Formula  Space group  System  Functional  Result
sodium lanthanum zinc bromide (NaLa2Zn5Br2)  R-3m, no. 166  -  r²SCAN  volumetric mass density 5.73 g cm⁻³; energy relative to competing phases 41 meV per atom; cohesion energy 2.78 eV atom⁻¹; density of states at the Fermi level 0.19 per eV per atom
glaserite-type K3O8ScV2  -  -  r²SCAN  ε∞ 3.36; wavenumber of the softest optical phonon 50 cm⁻¹; wavenumber of the highest vibrational mode at the Brillouin zone center with TO–LO splitting 1010 cm⁻¹; width of the negative-permittivity region between 770 and 1250 cm⁻¹ 54 cm⁻¹
potassium lithium tantalum oxide (KLi6TaO6)  R-3m, no. 166  -  r²SCAN  ε∞ 3.19; wavenumber of the softest optical phonon 103 cm⁻¹; wavenumber of the highest vibrational mode at the Brillouin zone center with TO–LO splitting 744 cm⁻¹; largest principal refractive index 1.80; maximum principal-axis Born charge Z* for Ta 5.77 e
BrCl3Nb2O3  Pna21, no. 33  -  r²SCAN  formation energy -2.11 eV atom⁻¹
lanthanum iron nitride (LaFeN2)  P4/mmm, no. 123  -  r²SCAN  magnetization M 0.00 Bohr magnetons per atom
ordered Mg0.8Zn0.2PtGe  I-4, no. 82  -  GGA-PBEsol  average volume per atom 18.0 Å^3/atom
RbLa2CuTeS3  Cmcm  -  HSE  theoretical smallest direct band-gap energy Eg,dir 2.42 eV
ordered Mg2.5Hg0.5Ga1.5Al0.5  R3m, no. 160  wavelength: 800, thickness: 10  GGA-PBE  chroma 5; integrated solar absorptance A_sol of an optically flat surface 14 %; visible light transmission (VLT) at 10 nm film thickness 17 %; width of the photon-energy range with indefinite permittivity 0.00 eV; reflectance contrast between polarisations at 800 nm 0 points
calcium nickel nitride (Ca2NiN2)  I4/mmm, no. 139  -  r²SCAN  volumetric mass density 3.62 g cm⁻³; energy relative to competing phases -55 meV per atom; cohesion energy 4.53 eV atom⁻¹
matlockite-type BaFI  -  -  HSE  magnetization M 0.00 Bohr magnetons per atom
Na3SrB5O10  P-1  -  r²SCAN, of the electrons alone, at long wavelengths  double refraction 0.045; optical index n 1.562
ordered Hg0.25Cd0.75Se  C2/m, no. 12  -  DD-r²SCANH with spin-orbit coupling  bandgap difference (lowest direct − fundamental, DD-r2SCANH) 0.18 eV
gallium aluminum oxide (GaAlO3)  R3m, no. 160  -  r²SCAN  formation energy -2.65 eV atom⁻¹
Mg-Ni-Ga compound MgNiGa  Imma, no. 74  -  r²SCAN  formation energy -0.37 eV atom⁻¹
Mg2NiSn  Fm-3m  -  r²SCAN+rVV10  average volume per atom 17.7 Å^3/atom
Ba-Ag-Bi compound BaAg2Bi2  P21/m, no. 11  -  r²SCAN+rVV10  integrated solar absorptance A_sol of an optically flat surface 50 %; plasmonic quality factor −ε1/ε2 at 350 nm 0.20; median-to-maximum ratio of the plasma frequencies along the three principal axes 0.99